First-principles data

Calculations on MgCd2Zn2Se5 (R3m) with PET-MAD-S 1.6 (machine-learned potential) (remark: without LO-TO splitting) yield a highest Γ-point phonon frequency of 322 cm-1. Calculations on ordered InP0.8Sb0.2 (I-4m2) with r²SCAN (remark: without LO-TO splitting) yield a highest Γ-point phonon frequency of 321 cm-1. Calculations on YScAg4 (C2/m) with PET-OMat-S (machine-learned potential) (remark: without LO-TO splitting) yield a highest Γ-point phonon frequency of 206 cm-1. Calculations on chalcopyrite CdSiAs2 (I-42d) with r²SCAN (remark: without LO-TO splitting) yield a highest Γ-point phonon frequency of 385 cm-1. Calculations on MgHg3S3Te (Pmn21) with PET-OMat-S+D3(BJ) (machine-learned potential) (remark: without LO-TO splitting) yield a highest Γ-point phonon frequency of 348 cm-1. With PBEsol, we obtain for the hafnium zinc aluminum carbide Hf4ZnAlC2 (P-6m2) (remark: without LO-TO splitting) a highest Γ-point phonon frequency of 601 cm-1. With r²SCAN, we obtain for the ruthenium silicide RuSi2 (P4/mmm) (remark: without LO-TO splitting) a highest Γ-point phonon frequency of 569 cm-1. Calculations on the titanium vanadium germanide TiVGe (I4/mmm) (+0.5% uniaxial strain parallel to [100]) with PBEsol (remark: without LO-TO splitting) yield a highest Γ-point phonon frequency of 327 cm-1. Calculations on intermetallic Ti3Ir2Ga3 (P-62m) with PBEsol (remark: without LO-TO splitting) yield a highest Γ-point phonon frequency of 313 cm-1. Calculations on intermetallic VPd2 (Immm) with PBEsol (remark: without LO-TO splitting) yield a highest Γ-point phonon frequency of 231 cm-1. With optB86b-vdW, we obtain for intermetallic Fe3In (Pm-3m) (remark: without LO-TO splitting) a highest Γ-point phonon frequency of 266 cm-1. With r²SCAN, we obtain for ordered Ba0.5Sr0.5Al2S2Se2 (C222) (under 2 GPa) (remark: without LO-TO splitting) a highest Γ-point phonon frequency of 496 cm-1. With MACE-MPA-0 (machine-learned potential), we obtain for intermetallic W4Cu (I4/mmm) (remark: without LO-TO splitting) a highest Γ-point phonon frequency of 179 cm-1. With HSE06, we obtain for C1 N1 Rb1 (Pmmn) (remark: without LO-TO splitting) a highest Γ-point phonon frequency of 2201 cm-1. Calculations on intermetallic LaPtSn (P-6m2) ((11-20) in-plane biaxial strain of -3.6%) with PBEsol (remark: without LO-TO splitting) yield a highest Γ-point phonon frequency of 185 cm-1. With PBEsol, we obtain for WZnAl2 (I-4m2) (-1% biaxial strain in the (001) plane) (remark: without LO-TO splitting) a highest Γ-point phonon frequency of 377 cm-1. With HSE06, we obtain for ordered Mg0.5Cd0.25Zn0.25Se (R3m) (remark: without LO-TO splitting) a highest Γ-point phonon frequency of 324 cm-1. With PBEsol, we obtain for As3 Ga4 N1 (Amm2) (remark: without LO-TO splitting) a highest Γ-point phonon frequency of 479 cm-1. With MACE-MPA-0 (machine-learned potential), we obtain for ZrSi2-type HfGe2 (-4.5% biaxial strain in (010), no Poisson relaxation) (remark: without LO-TO splitting) a highest Γ-point phonon frequency of 290 cm-1. Calculations on C1 In2 O1 (R-3m) with MACE-MPA-0 (machine-learned potential) (remark: without LO-TO splitting) yield a highest Γ-point phonon frequency of 500 cm-1. With SevenNet-l3i5 (machine-learned potential), we obtain for Ag1 Cu2 S4 Sb1 (I-42m) (remark: without LO-TO splitting) a highest Γ-point phonon frequency of 318 cm-1. With PBEsol, we obtain for the calcium rhodium gallium silicide CaRh2GaSi (I4mm) (remark: without LO-TO splitting) a highest Γ-point phonon frequency of 377 cm-1. Calculations on the lutetium zirconium titanium phosphide LuZrTi2P2 (I4mm) (+1.5% biaxial strain in (001), no Poisson relaxation) with r²SCAN (remark: without LO-TO splitting) yield a highest Γ-point phonon frequency of 338 cm-1. With r²SCAN, we obtain for the potassium silver zirconium fluoride KAgZrF6 (P312) (remark: without LO-TO splitting) a highest Γ-point phonon frequency of 565 cm-1. Calculations on the vanadium indium fluoride VIn2F4 (I4/mmm) with PBEsol (remark: without LO-TO splitting) yield a highest Γ-point phonon frequency of 522 cm-1. With PBEsol, we obtain for 4H-Ge (P63/mmc) (+1.2% biaxial strain in the (11-20) plane) (remark: without LO-TO splitting) a highest Γ-point phonon frequency of 279 cm-1. When unstrained Ge (diamond type, Fd-3m) is measured, the highest zone-centre phonon is 301 cm⁻¹ (Raman scattering). Calculations on Cd1 Mg1 Se4 Sn1 Zn1 (I-4) with HSE06 (remark: without LO-TO splitting) yield a highest Γ-point phonon frequency of 254 cm-1. Calculations on the lanthanum zinc nitride La3ZnN3 (P4/mmm) with PBEsol (remark: without LO-TO splitting) yield a highest Γ-point phonon frequency of 563 cm-1. With EAM (force field), we obtain for intermetallic CoNi3Cu2 (P2/m) (remark: without LO-TO splitting) a highest Γ-point phonon frequency of 308 cm-1. With HSE06, we obtain for Ag1 Ga4 In1 S4 Se4 (P-42m) (sheared by +0.75% between the [110] and [001] axes) (remark: without LO-TO splitting) a highest Γ-point phonon frequency of 356 cm-1. Calculations on C2 La1 N1 Y2 (P-3m1) ((0001) in-plane biaxial strain of -1%) with r²SCAN (remark: without LO-TO splitting) yield a highest Γ-point phonon frequency of 482 cm-1. Calculations on the silver mercury iodide Ag2HgI4 (P-42m) with PBEsol (remark: without LO-TO splitting) yield a highest Γ-point phonon frequency of 125 cm-1.